Simulation summary

amorphous tin zinc germanium oxide (Sn$_{0.74}$Zn$_{0.17}$Ge$_{0.09}$O$_{1.83}$); r²SCAN+rVV10 (remark: a learned potential made the glass); vibrational specific heat (harmonic, T = 100 K): 0.166 J/(g K); vibrational specific heat (harmonic, T = 150 K): 0.247 J/(g K); vibrational specific heat (harmonic, T = 200 K): 0.311 J/(g K); vibrational specific heat (harmonic, T = 250 K): 0.359 J/(g K); vibrational specific heat (harmonic, T = 300 K): 0.394 J/(g K); vibrational specific heat (harmonic, T = 400 K): 0.440 J/(g K)
amorphous Ag15Se60Te25; r²SCAN+rVV10 (remark: a learned potential made the glass); vibrational specific heat (harmonic, T = 500 K): 0.258 J/(g K); vibrational specific heat (harmonic, T = 600 K): 0.259 J/(g K)